The recoil ejection of GaF from the surface of a-InGaZnO4, initially bare, with O swapped for 2 F at 0.9 nm⁻² (kick along the outward normal to the group GaF as a whole with ligands that it shared with its neighbours, which has 3 Ga-O, 1 Ga-F and 1 F-In bonds to the surface and whose Ga lies 1.48 Å below the highest atom, 1.16 nm² cell at 0 K, one trajectory after a recoil of 17.18 eV, the departing fragment being the kicked atoms with any ligands that hung on them, less any that have broken away) was studied in r2SCAN molecular dynamics (remark: a learned potential made the glass), where its F_restore on the departing fragment, t = 82.48 fs equals 2.45 eV/Å, its F_restore on the departing fragment, t = 103.62 fs equals 0.45 eV/Å, its F_restore on the departing fragment, t = 126.56 fs equals 3.30 eV/Å, its F_restore on the departing fragment, t = 158.11 fs equals 2.06 eV/Å, its F_restore on the departing fragment, t = 191.11 fs equals -3.38 eV/Å and its F_restore on the departing fragment, t = 224.11 fs equals -2.77 eV/Å.
Within r2SCAN molecular dynamics, the recoil ejection of Br from the surface of Br-modified Al(111) (3.6 Br nm⁻² added to the bare surface) (kick along the outward normal to the Br atom, which has 1 Br-Al bond to the surface and is outermost, 0.83 nm² cell at 0 K, one trajectory after a recoil of 3.5 eV, the departing fragment being the kicked atoms with any ligands that hung on them, less any that have broken away) is found to have a F_restore on the departing fragment, t = 21.15 fs of 1.71 eV/Å, a F_restore on the departing fragment, t = 39.6 fs of 1.73 eV/Å, a F_restore on the departing fragment, t = 66.87 fs of 1.88 eV/Å, a F_restore on the departing fragment, t = 107.4 fs of 0.87 eV/Å, a F_restore on the departing fragment, t = 150.17 fs of 1.23 eV/Å and a F_restore on the departing fragment, t = 193.02 fs of 1.89 eV/Å.
Within r2SCAN molecular dynamics, the recoil ejection of WH from the surface of H-modified W(110) (1.2 H nm⁻² added to the bare surface) (outward normal recoil on the WH moiety as a whole, bridging ligands shared with neighbours included, surface coordination 10 W-W/2 H-W, W 1.10 Å down from the highest atom, 0.85 nm² surface cell, 0 K, 10.74 eV, one trajectory, ejecta defined as the kicked atoms with ligands still bound, less any that have separated) is found to have a F_restore on the departing fragment, t = 177.79 fs of 1.55 eV/Å, a F_restore on the departing fragment, t = 239.74 fs of -0.47 eV/Å and a F_restore on the departing fragment, t = 317.54 fs of 0.24 eV/Å.
The recoil ejection of HfS from the surface of reconstructed m-HfO2(001) (initially bare) with 2.8 O→S substitutions per nm² (outward-normal kick to the whole HfS group incl. shared ligands, 4 Hf-O, 1 Hf-S and 1 S-Hf bonds to the surface, Hf 1.16 Å below the highest atom, 1.06 nm² cell, 0 K, one trajectory, 18.43 eV recoil, departing fragment = kicked atoms plus ligands that stayed on them, minus any that broke away) was studied in r2SCAN molecular dynamics, where its F_restore on the departing fragment, t = 128.03 fs equals 3.21 eV/Å, its F_restore on the departing fragment, t = 161.03 fs equals 0.86 eV/Å, its F_restore on the departing fragment, t = 201.88 fs equals 0.52 eV/Å and its F_restore on the departing fragment, t = 247.37 fs equals 0.37 eV/Å.
Within r2SCAN molecular dynamics, the recoil ejection of Zr from the surface of bare (-111)-oriented monoclinic ZrO2 surface (kick along the outward normal to the Zr atom, which has 6 Zr-O bonds to the surface and lies 0.90 Å below the highest atom, 1.33 nm² cell at 0 K, one trajectory after a recoil of 18.23 eV, the departing fragment being the kicked atoms with any ligands that hung on them, less any that have broken away) is found to have a F_restore on the departing fragment, t = 104.51 fs of 3.00 eV/Å, a F_restore on the departing fragment, t = 140.74 fs of 1.20 eV/Å, a F_restore on the departing fragment, t = 179.33 fs of -0.04 eV/Å and a F_restore on the departing fragment, t = 222.34 fs of 0.93 eV/Å.
Within r2SCAN molecular dynamics, the recoil ejection of SiF2 from the surface of α-quartz SiO2(0001) with 9.7 F per nm² (one trajectory at 0 K in a 1.44 nm² cell, SiF2 recoiling as a unit along the outward normal with 17.83 eV, with 2 Si-O bonds to the surface and Si 1.29 Å under the highest atom, departing fragment: kicked atoms with clinging ligands, less any broken away) (remark: may be off, as the trajectory didn't conserve energy well) is found to have a F_restore on the departing fragment, t = 7.5 fs of 8.28 eV/Å, a F_restore on the departing fragment, t = 16.46 fs of 9.39 eV/Å, a F_restore on the departing fragment, t = 26.15 fs of 9.30 eV/Å, a F_restore on the departing fragment, t = 42.21 fs of 6.28 eV/Å, a F_restore on the departing fragment, t = 79.44 fs of -1.04 eV/Å and a F_restore on the departing fragment, t = 157.06 fs of -1.02 eV/Å.
The recoil ejection of AlF2 from the surface of rearranged form of amorphous Al2O3 with OH, then modified (added HF: 5.4 per nm²) (kick along the outward normal to the group AlF2 as a whole, which has 2 Al-O and 1 Al-F bonds to the surface and whose Al lies 1.29 Å below the highest atom, 1.11 nm² cell at 0 K, one trajectory after a recoil of 10.2 eV, the departing fragment being the kicked atoms with any ligands that hung on them, less any that have broken away) was studied in r2SCAN molecular dynamics (remark: may be off, as the trajectory didn't conserve energy well; a learned potential made the glass), where its F_restore on the departing fragment, t = 10.3 fs equals 3.92 eV/Å, its F_restore on the departing fragment, t = 20.8 fs equals 4.49 eV/Å, its F_restore on the departing fragment, t = 32.8 fs equals 4.62 eV/Å, its F_restore on the departing fragment, t = 47.8 fs equals 1.37 eV/Å, its F_restore on the departing fragment, t = 65.8 fs equals 3.82 eV/Å and its F_restore on the departing fragment, t = 98.17 fs equals 0.22 eV/Å.